| Crystal | Space group | Case | Theory | Result |
|---|---|---|---|---|
| ordered Na0.5Li0.5NbO3 | No. 146 | - | PBE0 | calculated lowest direct band-gap energy E_dir 5.345 eV |
| zirconium(IV) molybdate | - | atomically thin sheet, in-plane εxx = εyy = +0.5% | LDA | valence band maximum below the vacuum level 8.9 eV |